Computed values

At the r²SCAN+rVV10 level, a single cobalt atom on the (110) face of vanadium (remark: this method missed its lab check on barriers; functionals disagree on its spin; the slab's magnetism may be an artefact) shows a hopping diffusion barrier E_hop along the lowest-barrier direction of 0.224 eV. At the r2SCAN level, Hf0.25Zr0.75O2 with the monoclinic P21/c structure and 6.25% cationic substitution by Si (stress-free, one quasi-random Zr23Hf7Si2O64 cell) (remark: not checked against measurements) shows a direction-averaged optical permittivity of 4.66.